Calculated properties

formula & system & theory & remark & result \\
\hline
gaseous FeO & name: iron monoxide & PBE0-D3(BJ)//ωB97X-D3(BJ) & not checked against measurements & vertical electron affinity 1.31 eV; adiabatic electron affinity 1.38 eV; anion vertical detachment energy 1.42 eV \\
gaseous IrF3(OH) & name: trifluoro(hydroxo)iridium & ωB97M-V//ωB97X-D3(BJ) & not checked against measurements & vertical electron affinity 3.56 eV; adiabatic electron affinity 3.92 eV; anion vertical detachment energy 4.29 eV \\
gaseous NiOI & name: iodooxonickel & r2SCAN-D4//ωB97X-D3(BJ) & not checked against measurements; probably a little low, as the bonds to iodine come out too short & vertical electron affinity 3.24 eV; anion vertical detachment energy 3.30 eV \\
gaseous FeI(CO)2 & name: dicarbonyliodoiron & r2SCAN-D4//ωB97X-D3(BJ) & not checked against measurements; probably a little low, as the bonds to iodine come out too short & vertical electron affinity 2.02 eV; anion vertical detachment energy 2.92 eV \\
gaseous VOCl3 & name: trichlorooxovanadium & ωB97M-V//ωB97X-D3(BJ) & not checked against measurements; unsure, as CCSD(T) disagrees & vertical electron affinity 3.19 eV; adiabatic electron affinity 3.80 eV; anion vertical detachment energy 4.30 eV \\
gaseous MoCl5(OMe2) & name: pentachloro(dimethyl ether)molybdenum & ωB97M-V//ωB97X-D3(BJ) & not checked against measurements & vertical electron affinity 3.81 eV \\
gaseous Cl2 & name: chlorine & ωB97M-V//ωB97X-D3(BJ) & not checked against measurements & vertical electron affinity 0.64 eV \\
gaseous Mo(CO)(NO) & name: carbonyl(nitrosyl)molybdenum & PBE0-D3(BJ)//ωB97X-D3(BJ) & not checked against measurements; the double hybrid and the other functionals disagree; a ground state's spin is unsure & vertical electron affinity 1.17 eV; adiabatic electron affinity 1.21 eV \\